DFT results

organosilicate glass (SiCOH) with CH3/Si = 1 (Si22C22O33H66 model), one Ar atom, static geometry at the minimum-energy site of one simulation cell, centre 2.87 Å from the closest atom of the guest-free glass, closest contact Ar···H = 2.94 Å; r2SCAN+rVV10 (remark: the glass is a bond-switching model); highest harmonic vibrational wavenumber of the guest in the rigid glass: 60 cm⁻¹; 2nd highest harmonic eigenfrequency of the guest with the glass immobilised: 40 cm⁻¹; ω_harm of the guest (3rd highest mode, fixed host): 40 cm⁻¹
densified amorphous SiO2, one N2 molecule, at one cell's lowest site, centred 2.89 Å from the nearest atom of the undisturbed glass, closest contact N to O 2.78 Å, at rest; r2SCAN+rVV10 (remark: the glass is a bond-switching model); highest harmonic vibrational wavenumber of the guest in the rigid glass: 2490 cm⁻¹; 2nd highest harmonic eigenfrequency of the guest with the glass immobilised: 180 cm⁻¹; ω_harm of the guest (3rd highest mode, fixed host): 140 cm⁻¹; 4th highest harmonic frequency of the guest (host atoms fixed): 120 cm⁻¹; 5th highest harmonic frequency of the guest (host atoms fixed): 90 cm⁻¹; 6th highest harmonic frequency of the guest (host atoms fixed): 50 cm⁻¹
organosilicate glass (SiCOH) with CH2 as a quarter of its bridges (modelled as Si32C16O48H32), one NH3 molecule, at one cell's lowest site, centred 2.53 Å from the nearest atom of the undisturbed glass, closest contact H to O 2.44 Å, at rest; r2SCAN+rVV10 (remark: the glass is a bond-switching model); 7th highest harmonic frequency of the guest (host atoms fixed): 300 cm⁻¹; 8th highest harmonic frequency of the guest (host atoms fixed): 270 cm⁻¹; 9th highest harmonic frequency of the guest (host atoms fixed): 130 cm⁻¹; 10th highest harmonic frequency of the guest (host atoms fixed): 110 cm⁻¹
organosilicate glass (SiCOH) with CH3/Si = 2/3 (Si27C18O45H54 model), one CO2 molecule, static geometry at the minimum-energy site of one simulation cell, centre 2.52 Å from the closest atom of the guest-free glass, closest contact O···H = 2.55 Å; r2SCAN+rVV10 (remark: the glass is a bond-switching model); 7th highest harmonic frequency of the guest (host atoms fixed): 100 cm⁻¹; 8th highest harmonic frequency of the guest (host atoms fixed): 80 cm⁻¹; 9th highest harmonic frequency of the guest (host atoms fixed): 80 cm⁻¹
SiCO glass without hydrogen (carbon content 9 at.%, represented by Si42C10O64), one CH4 molecule, static geometry at the minimum-energy site of one simulation cell, centre 3.15 Å from the closest atom of the guest-free glass, closest contact H···O = 2.77 Å; r2SCAN+rVV10 (remark: the glass is a bond-switching model); highest harmonic vibrational wavenumber of the guest in the rigid glass: 3140 cm⁻¹; 2nd highest harmonic eigenfrequency of the guest with the glass immobilised: 3120 cm⁻¹; ω_harm of the guest (3rd highest mode, fixed host): 3100 cm⁻¹; 4th highest harmonic frequency of the guest (host atoms fixed): 3000 cm⁻¹; 5th highest harmonic frequency of the guest (host atoms fixed): 1540 cm⁻¹; 6th highest harmonic frequency of the guest (host atoms fixed): 1540 cm⁻¹
amorphous hydrogenated silicon with 10 at.% hydrogen content (simulated as H12Si108), one H2O molecule, static geometry at the minimum-energy site of one simulation cell, centre 2.66 Å from the closest atom of the guest-free glass, closest contact H···H = 1.77 Å; r2SCAN+rVV10 (remark: a learned potential made the glass; bonds of the glass change; for the intact gas, which may also react with the glass); highest harmonic vibrational wavenumber of the guest in the rigid glass: 3500 cm⁻¹; 2nd highest harmonic eigenfrequency of the guest with the glass immobilised: 3370 cm⁻¹; ω_harm of the guest (3rd highest mode, fixed host): 1560 cm⁻¹; 4th highest harmonic frequency of the guest (host atoms fixed): 770 cm⁻¹; 5th highest harmonic frequency of the guest (host atoms fixed): 620 cm⁻¹; 6th highest harmonic frequency of the guest (host atoms fixed): 300 cm⁻¹
hydrogenated amorphous silicon nitride (SiN:H) with 20% H (modelled as Si44N62H26), one CO molecule, at one cell's lowest site, centred 2.91 Å from the nearest atom of the undisturbed glass, closest contact C to H 2.39 Å, at rest; r2SCAN+rVV10 (remark: the glass is a bond-switching model; for the intact gas, which may also react with the glass); highest harmonic vibrational wavenumber of the guest in the rigid glass: 2160 cm⁻¹; 2nd highest harmonic eigenfrequency of the guest with the glass immobilised: 140 cm⁻¹; ω_harm of the guest (3rd highest mode, fixed host): 120 cm⁻¹; 4th highest harmonic frequency of the guest (host atoms fixed): 80 cm⁻¹; 5th highest harmonic frequency of the guest (host atoms fixed): 40 cm⁻¹; 6th highest harmonic frequency of the guest (host atoms fixed): 40 cm⁻¹
non-crystalline SiC hydrogenated to 42 at.% H (cell formula Si40C44H60), one CH4 molecule, at one cell's bottleneck, in a ring of 10 Si and 10 C atoms, centred 1.29 Å from the nearest atom of the undisturbed glass, closest contact H to H 1.69 Å, at the transition state; r2SCAN+rVV10 (remark: the glass is a bond-switching model); 7th highest harmonic frequency of the guest (host atoms fixed): 1360 cm⁻¹; 8th highest harmonic frequency of the guest (host atoms fixed): 1320 cm⁻¹; 9th highest harmonic frequency of the guest (host atoms fixed): 1300 cm⁻¹; 10th highest harmonic frequency of the guest (host atoms fixed): 730 cm⁻¹; 11th highest harmonic frequency of the guest (host atoms fixed): 510 cm⁻¹; 12th highest harmonic frequency of the guest (host atoms fixed): 400 cm⁻¹